Within DFT (r2SCAN), I(i) in cubic RuAl [Pm-3m, No. 221] (another low site, I takes a site of Al and pushes that atom out, I next to 7 Ru and 5 Al, host Al/Ru displaced off the lattice sites, 0.13 Å from the nearest ideal Al site) is found to have a vibrational energy ħω of I in the fixed host (lowest of three modes) of 24 meV, a vibrational energy ħω of I in the fixed host (middle of three modes) of 25 meV and a vibrational energy ħω of I in the fixed host (highest of three modes) of 26 meV.

Within hybrid DFT (HSE06), Co on Mo's site beside an adatom of H in free-standing monolayer 2H-MoS2 (remark: a hybrid suits the metal reservoir poorly; a lower bound, as the guest's own compounds aren't counted; not checked against measurements) is found to have a formation energy when neutral (Mo-rich, with Co from hcp Co and H from H2 gas) of 4.04 eV and a formation energy when neutral (S-rich, with Co from hcp Co and H from H2 gas) of 1.12 eV.

Within r2SCAN+rVV10, a Si atom (in SiH3; bonded to 3 H, and to C of the surface) of reacted SiH4 (split into SiH3 (on C) and H (on Si)) on clean 4H-SiC (11-20) (coverage 0.93 per nm²) (remark: other products may be lower) is found to have a shortest bond length Si-H of 1.48 Å, a longest bond length Si-H of 1.57 Å, a bond length Si-C (to the surface) of 1.84 Å and a height above the adsorbate-free surface's top heavy atom of 1.5 Å.

Within HSE06-D3(BJ)//r2SCAN+rVV10, the reaction O-H* + (O)2GaMe* → (O)3Ga* + CH4 (later ligand exchange; following O-H* + GaMe3 → O-GaMe2* + CH4 and then O-H* + O-GaMe2* → (O)2GaMe* + CH4; the grafted Ga is bonded to three O of the surface) on hydroxylated monoclinic-phase HfO2(001) at 7.6 bridging OH per nm² (1.06 nm² cell) (remark: not checked against measurements; may be largely strain) is found to have a reaction energy (to the separated products) of 1.77 eV, a reaction energy (to the adsorbed products, before desorption) of 1.55 eV and a desorption energy of the gaseous product of 0.21 eV.